compound  symmetry  case  theory  result
bixbyite In2O3  Ia-3  As on In's site, S6-symmetric In site, charge +2  PBEsol  As–O distance to the 6 nearest O neighbors 1.90 Å; k_stretch(As–O) for the 6 nearest O atoms 4.1 eV/Å²
B4 zinc monoxide  -  substitutional As impurity at the Zn site (As(Zn)), net charge +1 e  HSE06  As–O distance to the 2 nearest O neighbors 1.83 Å; k_stretch(As–O) for the 2 nearest O atoms 13.7 eV/Å²; 3rd shortest As–O interatomic distance 1.85 Å; k_stretch(As–O) for the 3rd nearest O 12.1 eV/Å²; d(As–O) for the 4th nearest O atom 2.62 Å; As–O stretching force constant for the 4th nearest O atom -0.3 eV/Å²